First-principles data

cubic Sc2O3, Zn(i) defect | r2SCAN with HSE06 band edges (remark: a lower state may be missing) | zero phonon line (hole capture at charge 0): 4.12 eV | relaxation energy (hole capture at charge 0): 1.04 eV | mean phonon energy (hole capture at charge 0): 67 meV | lower bound on the Huang Rhys factor (hole capture at charge 0): 15.6 | classical barrier to nonradiative capture (hole capture at charge 0): 2.29 eV | emission width at 300 K (hole capture at charge 0): 0.67 eV
isolated neutral He–Ni atom pair, zero of energy at infinitely separated atoms, lowest electronic state obtained | scalar-relativistic ωB97M-V (remark: not checked against measurements) | interaction energy (1.2 Å apart): 2.712 eV | interaction energy (1.3 Å apart): 1.778 eV | interaction energy (1.4 Å apart): 1.239 eV | interaction energy (1.5 Å apart): 0.914 eV | interaction energy (1.6 Å apart): 0.665 eV | interaction energy (1.8 Å apart): 0.410 eV
wurtzite GaN with Mg on 25% of the cation sites and Ge on 25% of the cation sites, stress-free, one quasi-random Ga24Mg12Ge12N48 cell | r2SCAN+rVV10 | density: 5.257 g/cm³ | effective polar phonon frequency (perpendicular to c): 541 cm-1 | effective polar phonon frequency (along c): 522 cm-1
pseudomorphic Ta/Pd(100), 3 ML thick | r2SCAN+rVV10 (remark: the program warned about an electronic state; the slab's magnetism may be an artefact) | work function: 4.99 eV | shortest distance from the first layer to substrate Pd: 2.79 Å | Bader charge per atom of the first layer: 0.49 e | magnitude of the top layer's Hirshfeld spin moment per atom: 0.01 μB | top layer's d-band centre relative to the Fermi level: 1.10 eV